DFT results

r2SCAN ΔSCF on r2SCAN+rVV10 geometries gives a C atom (bonded to 2 C and N, and to W of the surface; C-C 1.42 to 1.46 Å, C-N 1.44 Å, C-surface W 2.43 Å) of intact adsorbed benzotriazole on clean W(110) surface (at a coverage of 0.88/nm²) (remark: its lab check passed, but had no case like this) a core-level C 1s binding energy (from the Fermi level, calibrated to one measured line) of 285.78 eV.